Formula & Symmetry & System & Theory & Remark & Result \\
\hline
bare Al(111) & - & band of the antisymmetric C-H stretch of CH3 bonded to Si (4 modes per cell) at the reacting site after the step SiMe3* → SiMe2* + Me* (earlier: SiMe3(NMe2) dissociates at its bond to NMe2), 1.1 nm² cell & r2SCAN+rVV10 & not checked against measurements; the product may have lower forms & infrared intensity (per cell, field normal to the surface) 5.4 km/mol \\
SiO2 on Si(110) & - & O atom (bonded to 1 Si at 1.61 Å and 1 As at 1.77 Å with an angle of 150°; bonded to the added As; 1.9 Å into the amorphous SiO2 from the interface) at a Si dangling bond (backed by two O and one Si) with As in place of the Si (charge 0; 1.5 Å into the amorphous SiO2 from the interface) in a stack & PBEsol ΔSCF on HSE06 geometries & atoms' shifts narrowly missed their lab check; one small model of the interface & core-level O 1s binding-energy shift (relative to the same atom without the defect) -0.55 eV; initial-state part of the O 1s shift (relative to the same atom without the defect) 0.03 eV; final-state (screening) part of the O 1s shift (relative to the same atom without the defect) -0.58 eV \\
Ta$_2$N & P-31m & vacancy-mediated migration of Cr, on Ta's site, paired with a vacancy of Ta, rich limits set by the pure elements or spontaneous vacancies, ignoring other compounds & PBEsol on r2SCAN geometries & the same calculation in r2SCAN missed its lab check; diffusion in real samples may be far faster & activation energy of diffusion with equilibrium vacancies (Ta-rich) 5.57 eV; activation energy of diffusion with equilibrium vacancies (N-rich) 3.99 eV \\
In-on-Al substitutional defect near the amorphous Al$_2$O$_3$/amorphous InGa$_3$Zn$_2$O$_8$ heterointerface & - & 2.3 Å into the amorphous Al2O3 from interface 2, at a site bonded to 4 O & HSE06 & one site in one model; a metastable level; this method missed its lab check & transition level above valence band of amorphous InGa3Zn2O8 (+1/0) 1.11 eV; transition level below conduction band of amorphous InGa3Zn2O8 (+1/0) 1.75 eV; transition level above valence band of amorphous Al2O3 (+1/0) 0.78 eV; transition level below conduction band of amorphous Al2O3 (+1/0) 4.66 eV \\
incoming I atom adsorbed on Rh(111) with 3.0 PF$_3$ per nm² already on the surface & - & 1.01 nm² cell & rev-vdW-DF2 & - & shortest bond from adsorbate I to surface Rh 2.64 Å \\
tetragonal SrTiO$_3$ & I4/mcm & Ru-on-Ti substitution, net spin 3 μB at charge +1 and 2 μB at charge 0 & HISS & depends on the cell's size; may include a distortion of the host itself; such values missed their lab check & relaxation energy (charge +1, from the geometry of charge 0) 0.97 eV; Huang Rhys factor (charge +1, from the geometry of charge 0) 16; effective phonon energy (charge +1, along the +1/0 configuration coordinate) 52 meV; relaxation energy (charge 0, from the geometry of charge +1) 1.00 eV; Huang Rhys factor (charge 0, from the geometry of charge +1) 16; effective phonon energy (charge 0, along the +1/0 configuration coordinate) 55 meV \\
added fluorine atom in amorphous WN & - & mean over cells, without zero-point energy & RPBE on rescaled r2SCAN geometries & not checked against measurements; a cell of the glass isn't fully settled; the settled glass's own saddles weren't calculated, which makes the barrier unsure; a most stable site has a host atom moved to another place, and a lower one may have been missed; for H in metallic glasses such barriers are mostly above the measured ones; a learned potential made the glass & activation energy of diffusion 2.57 eV \\
[Ru(C$_4$H$_3$O$_6$)(OH)(H$_2$O)$_2$] dissolved in water & - & octahedral, triplet, ligand bound by 1 alcohol O and 2 carboxyl O, protonated at alcohol O; ligand, in any protonation state: L-tartrate & ωB97M-V/SMD//B3LYP-D4 with no outer waters & - & Wiberg bond order from Ru to the ligand's alcohol O 0.80; lowest Wiberg bond order from Ru to the ligand's carboxyl O 0.40; highest Wiberg bond order from Ru to the ligand's carboxyl O 0.52; Wiberg bond order from Ru to hydroxide 0.81; lowest Wiberg bond order from Ru to water 0.27; highest Wiberg bond order from Ru to water 0.30 \\